B2 TiNi (Pm-3m): calculated and measured properties

C44. Experiment gives 40 GPa (B2). Calculations give 48.9 GPa with r²SCAN+rVV10, 52.2 GPa with DFT (LDA), 47.1 GPa with RPBE, 92.58 GPa with EAM (force field), 52.4 GPa with DFT-PBEsol, 55.6 GPa with PBE+D3, 37.3 GPa with vdW-DF2, 107 GPa with r²SCANh, 49.9 GPa with r²SCAN+D3, 48.2 GPa with BEEF-vdW, 114 GPa with DFT-HSE06, 61.7 GPa with revPBE+D3, 48.7 GPa with DFT-PBE and 47.2 GPa with DFT-r2SCAN.

Formation energy. Experiment gives -15.9 kcal/mol, or -0.345 eV/atom (formation enthalpy, CsCl type, 298 K) and -67.7 kJ/mol, or -0.351 eV/atom (formation enthalpy, B2, 298.15 K, calorimetry). Calculations give -0.363 eV/atom with rVV10, -0.369 eV/atom with PBE+D3, -0.329 eV/atom with DFT-r2SCAN, -0.357 eV/atom with PET-OMat (a learned potential that was trained on PBE), at its own relaxed structure and not DFT's, -0.366 eV/atom with MS0, -0.35 eV/atom with BEEF-vdW, -0.357 eV/atom with PET-OMat-S (machine-learned potential), -0.336 eV/atom with revTPSS, -0.376 eV/atom with DFT (LDA), -0.366 eV/atom with vdW-DF-cx, -0.359 eV/atom with DFT-PBE, -0.413 eV/atom with DFT-HSE06, -0.404 eV/atom with SevenNet-0 (machine-learned potential) and -0.362 eV/atom with DFT-PBEsol.

Poisson's ratio. Experiment gives 0.33 (austenite). Calculations give 0.416 with revPBE+D3, 0.427 with MACE-MPA-0 (machine-learned potential), 0.272 with r²SCANh, 0.424 with vdW-DF-cx, 0.416 with PBE+D3, 0.407 with r²SCAN+rVV10, 0.42 with DFT-PBEsol, 0.412 with DFT-PBE, 0.273 with DFT-HSE06, 0.407 with DFT-r2SCAN, 0.425 with rev-vdW-DF2, 0.438 with DFT (LDA), 0.351 with EAM (force field) and 0.427 with vdW-DF3-opt2.